{"compound": "VFeRhPt", "space_group": "Pmmm", "system": "at 6 GPa", "method": "LAK", "remark": "doubtful", "near-Fermi-level density of states (DOS, window half-width ≈ 0.2 eV) [states/eV per atom]": 0.482, "Fermi-surface average of v_F [10⁵ m/s]": 4.016, "spin polarization near the Fermi level [%]": -70.09, "maximum site-projected spin moment [μ_B]": 3.285}
{"compound": "NbPt", "space_group": "P2/m", "system": "on the lattice of NbRh", "method": "r²SCAN", "near-Fermi-level density of states (DOS, window half-width ≈ 0.2 eV) [states/eV per atom]": 0.582}